hexagonal AlNbTi₆C₄ (P6̄m2) / SOGGA / density of states within about 0.4 eV of the Fermi level: 0.458 states/eV per atom
triclinic In₃ZrHf₅Mg₃ (P1̄) / DFT-r2SCAN / density of states within about 0.4 eV of the Fermi level: 0.767 states/eV per atom / highest zone-centre vibration of the computed cell: 274.1 cm⁻¹ / energy of mixing from MgZr2In and MgHf2In in the P4/mmm structure: -0.623 meV/atom
cubic Ga₄InCuO₈ (F4̄3m) / DFT (LDA) / density of states within about 0.4 eV of the Fermi level: 0.465 states/eV per atom / largest spin moment on one atom: 0.059 μB
cubic NbBaO₃ / DFT (LDA) / density of states within about 0.4 eV of the Fermi level: 0.250 states/eV per atom
tetragonal Al₃Ni₄Nb₂Ge₃ (I4/mmm) / DFT-r2SCAN / density of states within about 0.4 eV of the Fermi level: 0.319 states/eV per atom
tetragonal Sn₂IrCo₃Sc₆ (I4mm) / DFT-r2SCAN (remark: doubtful: it relaxed to a cell whose proportions differ from the given one's by over 8%) / density of states within about 0.4 eV of the Fermi level: 0.346 states/eV per atom / spin polarisation near the Fermi level: 33.56 % / shear modulus (Hill average): 52.12 GPa / Young's modulus (Hill average): 133.1 GPa / highest zone-centre vibration of the computed cell: 296.8 cm⁻¹ / largest spin moment on one atom: 1.557 μB
tetragonal ordered FeCo₂Al₀.₅Ga₀.₅C (I4/mmm) / DFT-PBEsol / density of states within about 0.4 eV of the Fermi level: 0.854 states/eV per atom / spin polarisation near the Fermi level: -16.80 % / shear modulus (Hill average): 135.4 GPa / Young's modulus (Hill average): 345.1 GPa / highest zone-centre vibration of the computed cell: 821.5 cm⁻¹ / largest spin moment on one atom: 0.392 μB
tetragonal SnAuNi₂ (I4/mmm) / MS-B86bl / density of states within about 0.4 eV of the Fermi level: 0.558 states/eV per atom
monoclinic YSi (P2₁/m) / rev-vdW-DF2 / density of states within about 0.4 eV of the Fermi level: 0.551 states/eV per atom
hexagonal MoTaN₂ (P6̄) / MS0 / density of states within about 0.4 eV of the Fermi level: 0.438 states/eV per atom
Sc2Al2AsS3 (Imm2) / optB86b-vdW / density of states within about 0.4 eV of the Fermi level: 0.525 states/eV per atom
monoclinic TlAgSe₂ (C2/m) / r2SCAN+SOC / density of states within about 0.4 eV of the Fermi level: 0.494 states/eV per atom
cubic RhNb₃ (Pm3̄n) / vdW-DF-cx / density of states within about 0.4 eV of the Fermi level: 0.934 states/eV per atom
hexagonal Al₃N₂As (P6₃mc), with the lattice vectors of Ga₃N₂As / DFT-HSE06 / density of states within about 0.4 eV of the Fermi level: 0.064 states/eV per atom
SrIr2Ge2 (Fmmm) / BLYP / density of states within about 0.4 eV of the Fermi level: 0.314 states/eV per atom
tetragonal Sn₈Co₃Fe (P422) / vdW-DF-C09 / density of states within about 0.4 eV of the Fermi level: 0.735 states/eV per atom
monoclinic ordered WReTe₀.₅S₀.₅Se₃ (Pm) / vdW-DF3-opt1 / density of states within about 0.4 eV of the Fermi level: 0.375 states/eV per atom
trigonal ordered TiS₁.₂₅Te₀.₇₅ (P3m1), +2.4% strain along [112̄0], no Poisson relaxation / r2SCAN+D3(BJ) / density of states within about 0.4 eV of the Fermi level: 0.487 states/eV per atom / energy relative to the unstrained cell: 3.914 meV/atom / uniaxial stress, positive in tension: 2.478 GPa
orthorhombic Rh₂MgCaN₂ (Fmmm) / DFT (LDA) / density of states within about 0.4 eV of the Fermi level: 0.401 states/eV per atom
cubic PtCoCa₈ (Fm3̄m) / r2SCAN+rVV10 / density of states within about 0.4 eV of the Fermi level: 0.687 states/eV per atom
BaAu2GaGe (F222) / DFT-PBEsol / density of states within about 0.4 eV of the Fermi level: 0.473 states/eV per atom
W2TiMoTe8 (P3m1) / DFT (LDA) / density of states within about 0.4 eV of the Fermi level: 0.266 states/eV per atom
Ta3AlC2 (P63/mmc), at 8 GPa / DFT-PBEsol / density of states within about 0.4 eV of the Fermi level: 0.176 states/eV per atom
orthorhombic Pd₅NiHf₃Mg₃ (Cmm2), under 8 GPa pressure / rev-vdW-DF2 / density of states within about 0.4 eV of the Fermi level: 0.597 states/eV per atom
tetragonal ZnCuLa₂N (P4/mmm) / LAK / density of states within about 0.4 eV of the Fermi level: 0.550 states/eV per atom
monoclinic InOsO₄ (P2₁/c) / PBEsol+SOC / density of states within about 0.4 eV of the Fermi level: 0.539 states/eV per atom / largest spin moment on one atom: 0.166 μB / largest orbital moment on one atom, in size: 0.008 μB
orthorhombic AgCdLa₄Mg₆ (Fmm2) / DFT-r2SCAN / density of states within about 0.4 eV of the Fermi level: 0.782 states/eV per atom
Rh2PdAuNi4Ge4 (I4mm), +0.8% biaxial strain in the (001) plane / rev-vdW-DF2 / density of states within about 0.4 eV of the Fermi level: 0.337 states/eV per atom
rhombohedral V₃ScO₆ (R3) / DFT-r2SCAN / density of states within about 0.4 eV of the Fermi level: 0.391 states/eV per atom / spin polarisation near the Fermi level: 99.96 % / highest zone-centre vibration of the computed cell: 613.6 cm⁻¹ / largest spin moment on one atom: 1.669 μB / energy of mixing from V2O3 and Sc2O3 in the R-3c structure: 21.28 meV/atom
tetragonal Ni₂PtZnN (P4/mmm) / DFT-r2SCAN / density of states within about 0.4 eV of the Fermi level: 0.636 states/eV per atom / shear modulus (Hill average): 62.92 GPa / Young's modulus (Hill average): 171.5 GPa / elastic constant C11: 357.8 GPa / elastic constant C12: 173.4 GPa / elastic constant C13: 160.5 GPa
orthorhombic Ni₃CoFe₆ (Amm2) / DFT-PBEsol / density of states within about 0.4 eV of the Fermi level: 1.175 states/eV per atom / spin polarisation near the Fermi level: 1.18 % / shear modulus (Hill average): 78.32 GPa / Young's modulus (Hill average): 206.5 GPa / highest zone-centre vibration of the computed cell: 324.8 cm⁻¹ / largest spin moment on one atom: 2.473 μB
Ba6SrCa2Zn3 (Cmm2), -1.5% biaxial strain in the (001) plane / DFT-HSE06 / density of states within about 0.4 eV of the Fermi level: 0.985 states/eV per atom / energy relative to the unstrained cell: 1.834 meV/atom / mean in-plane stress, positive in tension: -0.452 GPa